Calculated properties

ZrPtSi [F-43m, No. 216] by RPA@r²SCAN => ΔH_f -1.02 eV per atom
LiCuGa2Se4 [I-42m, No. 121], +1% [100] uniaxial strain, lateral dimensions fixed by PET-OMAD-S (machine-learned potential) => lowest Γ-point phonon frequency excluding acoustic modes (imaginary reported as negative) 70.82 cm-1
Mg2SeTe [I-42d, No. 122], +2.4% isotropic strain within the (001) plane by HSE06+BSE => refractive index at λ = 589 nm from the Bethe–Salpeter equation 2.589
PdNiAuIn [Pmmm, No. 47], -2% isotropic strain within the (001) plane by HSE03 => calculated bandgap 0.00 eV